Calculated properties

- Ga on Hf's site near the interface of amorphous HfO2 on amorphous InGa3Zn2O8, 6.1 Å into the amorphous HfO2 from interface 1, at a site bonded to 7 O: DFT-HSE06 (remark: one site in one model) M$_{tot}$ (spin) for charge state -1 0.00 Bohr magnetons, closest-neighbor bond length of the Ga atom, to O, charge state -1 1.849 Å, IAO-based partial atomic charge on Ga at total charge -1 1.10 e
- As dangling bond (backed by two Ga and one As) with added OH near the interface of Al2O3 on As-terminated GaAs(001), 1.2 Å from interface 2 on the GaAs side, bottom As-terminated GaAs(001) surface in contact with Al$_{2}$O$_{3}$: DFT-HSE06 (remark: one site in one model; the passivant doesn't stay bonded at the defect; the defect moves or rebonds away from this site; its depth differs with its charge) M$_{tot}$ (spin) for charge state -2 0.00 Bohr magnetons
- C on O's site with added H near the interface of amorphous HfO2 on amorphous InGaZn4O7, 3.7 Å into the amorphous InGaZn4O7 from interface 1: DFT-HSE06 (remark: one site in one model; the passivant doesn't stay bonded at the defect) M$_{tot}$ (spin) for charge state +5 0.00 Bohr magnetons
- an S vacancy with added Cl near the interface of amorphous HfO2 on monolayer WS2, 1.5 Å into the monolayer WS2 from interface 1: HSE06+D3(BJ) (remark: one site in one model) M$_{tot}$ (spin) for charge state 0 1 Bohr magnetons, closest-neighbor bond length of the Cl atom, to W, charge state 0 2.478 Å, IAO-based partial atomic charge on Cl at total charge 0 -0.19 e, maximum on-site spin moment from Hirshfeld partitioning, on W, charge state 0 0.63 Bohr magnetons
- N on O's site near the interface of amorphous Al2O3 on amorphous InGaZnO4, 5.2 Å into the amorphous Al2O3 from interface 2, at a site bonded to 3 Al: DFT-HSE06 (remark: one site in one model) M$_{tot}$ (spin) for charge state +1 0.00 Bohr magnetons, closest-neighbor bond length of the N atom, to O, charge state +1 1.548 Å, IAO-based partial atomic charge on N at total charge +1 -0.67 e
- one N atom on free-standing graphene with a six-atom hole (one ring) whose 6 rim atoms each carry one H, at the transition state for passing through: HSE06-D3(BJ) on r2SCAN+rVV10 geometries (remark: bonds of the sheet break open) M$_{tot}$ (spin) 1 Bohr magnetons
- C_O + H near the a-Al$_{2}$O$_{3}$/bixbyite-In$_{2}$O$_{3}$(001) interface, 0.4 Å deep in a-Al$_{2}$O$_{3}$, measured from interface 1: DFT-HSE06 (remark: one site in one model) M$_{tot}$ (spin) for charge state +1 0.00 Bohr magnetons
- an O vacancy with added N near the interface of amorphous ZrO2 on amorphous SiO2, 0.3 Å into the amorphous ZrO2 from interface 1: DFT-HSE06 (remark: one site in one model; the passivant doesn't stay bonded at the defect) M$_{tot}$ (spin) for charge state +5 0.00 Bohr magnetons, closest-neighbor bond length of the N atom, to O, charge state +5 1.177 Å, IAO-based partial atomic charge on N at total charge +5 0.30 e
- Si vacancy near the interface between SiO$_{2}$ and relaxed Si$_{0.5}$Ge$_{0.5}$(001), 3.3 Å deep in Si$_{0.5}$Ge$_{0.5}$ from interface 2, site coordinated by 2 Ge and 2 Si: DFT-HSE06 (remark: one site in one model) M$_{tot}$ (spin) for charge state +1 1 Bohr magnetons, shortest distance between Ge atoms on opposite sides of the vacancy, charge state +1 2.80 Å, maximum on-site spin moment from Hirshfeld partitioning, on Si, charge state +1 0.56 Bohr magnetons
- C_Si–F complex near the interface between SiO$_{2}$ and the polar faces of 4H-SiC, 5.8 Å inside 4H-SiC from interface 1, SiO$_{2}$/4H-SiC on the (0001) Si face: DFT-HSE06 (remark: one site in one model) M$_{tot}$ (spin) for charge state 0 1 Bohr magnetons, maximum on-site spin moment from Hirshfeld partitioning, on C, charge state 0 0.47 Bohr magnetons
- C on Si's site with added H near the interface of pseudomorphic Si0.75Ge0.25 on Si(001), 3.4 Å into the Si from interface 1: DFT-HSE06 (remark: one site in one model) M$_{tot}$ (spin) for charge state -1 0.00 Bohr magnetons
- one H2 molecule on free-standing graphene with a four-atom hole (one C and its three neighbours), in the van der Waals well: rev-vdW-DF2 on r2SCAN+rVV10 geometries M$_{tot}$ (spin) 0.00 Bohr magnetons
- an O vacancy near the interface of Al2O3 on Si(001), 6.7 Å into the amorphous Al2O3 from interface 2, the lower (001) face of Si against Al2O3, at a site bonded to 3 Al: DFT-HSE06 (remark: one site in one model) M$_{tot}$ (spin) for charge state +1 1 Bohr magnetons, shortest distance between Al atoms on opposite sides of the vacancy, charge state +1 2.97 Å, maximum on-site spin moment from Hirshfeld partitioning, on Al, charge state +1 0.39 Bohr magnetons
- H atom in an interstitial position near the boundary between orthorhombic Hf$_{0.5}$Zr$_{0.5}$O$_{2}$(100) and amorphous Al$_{2}$O$_{3}$, distance to interface 1 = 1.4 Å, in a-Al$_{2}$O$_{3}$, CN(O) = 1 at q = +1, CN(Hf) = 1 and CN(Zr) = 1 at q = -1: DFT-HSE06 (remark: one site in one model; its depth differs with its charge) M$_{tot}$ (spin) for charge state -1 0.00 Bohr magnetons, closest-neighbor bond length of the H atom, to Hf, charge state -1 1.935 Å, IAO-based partial atomic charge on H at total charge -1 -0.26 e
- an O vacancy with added N near the interface of GeO2 on Ge(001), 0.4 Å into the amorphous GeO2 from interface 1: DFT-HSE06 (remark: one site in one model) M$_{tot}$ (spin) for charge state +1 0.00 Bohr magnetons, closest-neighbor bond length of the N atom, to Ge, charge state +1 1.833 Å, IAO-based partial atomic charge on N at total charge +1 -0.94 e
- interstitial O near the interface of Al2O3 on cation-terminated In0.5Ga0.5As(001), 0.8 Å into the In0.5Ga0.5As from interface 2, the lower cation-terminated (001) face of In0.5Ga0.5As against Al2O3, bonded to 1 As + 1 In at charge 0, bonded to 1 Ga + 2 In at charge -2: DFT-HSE06 (remark: one site in one model) M$_{tot}$ (spin) for charge state -1 1 Bohr magnetons, closest-neighbor bond length of the O atom, to Ga, charge state -1 1.898 Å, IAO-based partial atomic charge on O at total charge -1 -0.83 e, maximum on-site spin moment from Hirshfeld partitioning, on As, charge state -1 0.34 Bohr magnetons
- tellurium substituting for selenium in a free-standing 2H Janus MoSSe single layer: DFT-HSE06 (remark: such sites, shapes and spins missed their lab check) net spin magnetic moment (q = 0) 0.0 Bohr magnetons, distance from Te to the nearest Mo atom, charge state q = 0 2.69 Å, atomic charge of Te by Bader partitioning, total charge 0 -0.17 e
- C dangling bond (backed by three Si) with added SH near the interface of Al2O3 on 4H-SiC(0001), 1.1 Å inside 4H-SiC from interface 2, Al$_{2}$O$_{3}$/4H-SiC on the (000-1) C face: DFT-HSE06 (remark: one site in one model; the passivant doesn't stay bonded at the defect; the defect moves or rebonds away from this site; its depth differs with its charge) M$_{tot}$ (spin) for charge state -1 1 Bohr magnetons, maximum on-site spin moment from Hirshfeld partitioning, on C, charge state -1 0.45 Bohr magnetons
- Hf replacing Al near the interface of an amorphous HfO$_{2}$ layer on amorphous Al$_{2}$O$_{3}$, 0.4 Å from interface 1 in a-Al$_{2}$O$_{3}$, coordinated by 5 O: DFT-HSE06 (remark: one site in one model) M$_{tot}$ (spin) for charge state 0 1 Bohr magnetons, closest-neighbor bond length of the Hf atom, to O, charge state 0 2.015 Å, IAO-based partial atomic charge on Hf at total charge 0 1.33 e, maximum on-site spin moment from Hirshfeld partitioning, on Hf, charge state 0 0.41 Bohr magnetons
- H_i near the a-Al$_{2}$O$_{3}$/1L-MoS$_{2}$ interface, 0.1 Å into monolayer MoS$_{2}$ from interface 2, bonded to 1 O in charge state +1 and to 1 Al in charge state -1: HSE06+D3(BJ) (remark: one site in one model) M$_{tot}$ (spin) for charge state 0 1 Bohr magnetons, closest-neighbor bond length of the H atom, to S, charge state 0 1.409 Å, IAO-based partial atomic charge on H at total charge 0 0.16 e, maximum on-site spin moment from Hirshfeld partitioning, on Mo, charge state 0 0.67 Bohr magnetons
- Al vacancy in the near-interface region of Si$_{3}$N$_{4}$ on polar-face Al$_{0.25}$Ga$_{0.75}$N, Al$_{0.25}$Ga$_{0.75}$N side of interface 2, the N-face (000-1) of Al$_{0.25}$Ga$_{0.75}$N facing Si$_{3}$N$_{4}$, 3.9 Å in, 4 N neighbours: DFT-HSE06 (remark: one site in one model; the defect moves or rebonds away from this site) M$_{tot}$ (spin) for charge state +3 0.00 Bohr magnetons, shortest distance between N atoms on opposite sides of the vacancy, charge state +3 1.26 Å
- oxygen-vacancy–nitrogen complex near the interface of Al$_{2}$O$_{3}$-capped Al$_{0.25}$Ga$_{0.75}$N(0001), 0.8 Å into amorphous Al$_{2}$O$_{3}$ from interface 1 (Ga face, (0001), of Al$_{0.25}$Ga$_{0.75}$N): DFT-HSE06 (remark: one site in one model) M$_{tot}$ (spin) for charge state -1 0.00 Bohr magnetons, closest-neighbor bond length of the N atom, to Al, charge state -1 1.782 Å, IAO-based partial atomic charge on N at total charge -1 -1.08 e
- V_O near the orthorhombic HfO$_{2}$(100)/amorphous SiO$_{2}$ interface, 4.5 Å into orthorhombic HfO$_{2}$ from interface 1, site bonded to 3 Hf: DFT-HSE06 (remark: one site in one model) M$_{tot}$ (spin) for charge state +1 1 Bohr magnetons, shortest distance between Hf atoms on opposite sides of the vacancy, charge state +1 3.66 Å, maximum on-site spin moment from Hirshfeld partitioning, on Hf, charge state +1 0.27 Bohr magnetons
- V_As near the HfO$_{2}$/InAs(001) interface (In-terminated InAs), interface 1 (HfO$_{2}$ on the upper cation-terminated (001) face of InAs), 5.0 Å into InAs, bonded to 4 In: DFT-HSE06 (remark: one site in one model) M$_{tot}$ (spin) for charge state 0 1 Bohr magnetons, shortest distance between In atoms on opposite sides of the vacancy, charge state 0 3.11 Å, maximum on-site spin moment from Hirshfeld partitioning, on In, charge state 0 0.36 Bohr magnetons